Simulation summary

## ZnSnO2 (space group Pca21)
r2SCAN+rVV10 results
net magnetic moment: 0.00 μB/atom

## YCuO3 (space group Pnma)
r2SCAN+U+rVV10 with independent particles and r2SCAN+U+rVV10's gap results
spread of the onset of absorption between polarisations: 0.15 eV
electronic permittivity by independent particles: 9.52

## SrHg3Ti4O12 (space group R-3)
r2SCAN meta-GGA results
volume: 11.6 Å³/atom

## Rb2WO2F4 (space group P21/m)
r2SCAN meta-GGA results
net magnetic moment: 0.00 μB/atom

## gallium(III) telluride (Ga2Te3) (space group Cc), temperature: 300
derived from AMSET without the carriers' screening of phonons (r2SCAN's bands fitted to HSE06's, with spin-orbit coupling), and from the phonons' Boltzmann equation (r2SCAN+rVV10) results
peak figure of merit with holes at 600 K for the lattice scaled from 300 K: 0.25

## Sc3B3N (13-2) surface (space group C2/m)
DFT (PBEsol) results
work function: 3.39 eV

## Be16BC7 (space group Fm-3m), compare: mixture
BEEF-vdW results
formation energy in BEEF-vdW: -0.155 eV per atom
spread of the formation energy over BEEF-vdW's ensemble: 0.185 eV per atom
spread of the energy above the mixture of its competing phases: 8 meV per atom
share of the ensemble in which it lies below the mixture of its competing phases: 0.00 %

## Pb2TeI2 (space group R-3m)
r2SCAN+rVV10 results
density: 6.76 g/cm³
energy above competing phases: 8 meV/atom
cohesive energy: 2.95 eV/atom

## CrTiNbO6 (space group P3)
r2SCAN meta-GGA results
volume: 10.4 Å³/atom

## Ge2AsSe (space group R-3m), start: r²SCAN
G₀W₀@r2SCAN results
lifetime of electrons at 2 eV by G0W0: 16.7 fs
inelastic mean free path of electrons at 2 eV by G0W0: 19.2 nm
lifetime of holes at 2 eV by G0W0: 9.4 fs
inelastic mean free path of holes at 2 eV by G0W0: 9.2 nm
inelastic mean free path of electrons at 5 eV by G0W0: 3.1 nm

## CuGaGeSiAs2P2 (11-2) surface (space group P1)
r2SCAN meta-GGA results
remark: may be polar
surface energy: 1.02 J/m2

## CuAu3Ga2Al2Te8 (space group P-4)
r2SCAN+rVV10 results
formation energy: -0.28 eV/atom

## MgHf(BO3)2 (space group R-3)
HSE06 hybrid DFT results
theoretical least direct gap: 6.97 eV

## aluminum titanate (Al2TiO5) (space group Pbam)
HSE06 hybrid DFT results
formation energy: -3.08 eV/atom
measured: Al2TiO5 (Cmcm): formation enthalpy -2607 kJ/mol (298 K)

## AgBe3AlO5 (space group R-3m)
r2SCAN meta-GGA results
shear modulus: 90 GPa
Young's modulus: 236 GPa

## ZrTi3 (space group Pmmn), (100) surface
r2SCAN meta-GGA results
surface energy: 1.95 J/m2

## AgCu2Sc3Se6 (space group C2/m)
Boltzmann equation in r2SCAN results
share of the lattice thermal conductivity that is tunnelling between modes at 300 K by the Boltzmann equation in r2SCAN: 28.00 %
ratio of the best direction's lattice thermal conductivity to the worst's at 300 K by the Boltzmann equation in r2SCAN: 1.52
lattice thermal conductivity in its worst direction at 300 K by the Boltzmann equation in r2SCAN: 0.71 W/(m K)
mean width of the phonons, as a share of their frequency, at 300 K by the Boltzmann equation in r2SCAN: 6.90 %
mean lattice thermal conductivity at 300 K by the Boltzmann equation in r2SCAN: 0.93 W/(m K)

## lanthanum tantalate (LaTaO4) (space group C2/c)
r2SCAN meta-GGA results
formation energy: -3.50 eV/atom

## LuPtSn (space group F-43m)
r2SCAN meta-GGA results
net magnetic moment: 0.00 μB/atom

## ZrSnO4 (space group Cmmm)
r2SCAN meta-GGA results
shear modulus: 98 GPa
Young's modulus: 254 GPa

## Sc2Mo7C9 (space group P-6m2)
r2SCAN meta-GGA results
shear modulus: 187 GPa
Young's modulus: 468 GPa

## mercury(II) hexafluorosilicate (HgSiF6) (space group Fm-3m)
HSE06 hybrid DFT results
theoretical band gap: 5.59 eV

## La2TeI2 (space group R-3m)
r2SCAN+rVV10, from the Fermi surface results
mean plasma frequency: 2.68 eV

## Cd4TeS3 (space group P-43m), temperature: 300
Boltzmann equation in PET-MAD, on a structure that the potential relaxed and DFT didn't results
share of the lattice thermal conductivity that is tunnelling between modes at 300 K by the Boltzmann equation in a learned potential: 2.53 %
share of the heat-carrying phonons' scattering that is by four-phonon collisions at 300 K by the Boltzmann equation in a learned potential: 26.1 %
free path beyond which half of the heat is carried at 300 K by the Boltzmann equation in a learned potential: 138.9 nm
lattice thermal conductivity along a at 300 K by the Boltzmann equation in a learned potential: 5.35 W/(m K)
lattice thermal conductivity along b at 300 K by the Boltzmann equation in a learned potential: 5.35 W/(m K)
lattice thermal conductivity along c at 300 K by the Boltzmann equation in a learned potential: 5.35 W/(m K)